We ran rev-vdW-DF2 on the band of the Si-O stretch of OH bonded to Si (the lower in wavenumber of 2 such; one mode per cell) at the reacting site after the step O-H* + SiMe2(NMe2)2 → O-SiMe(NMe2)2* + CH4 on amorphous SiO2 with a surface OH density of 4.1 nm⁻² (cell area 1.5 nm²) (remark: not checked against measurements; one small patch, and a learned potential made the glass; the product may have lower forms) and found that its infrared intensity (per cell, field normal to the surface) is 4.7 km/mol.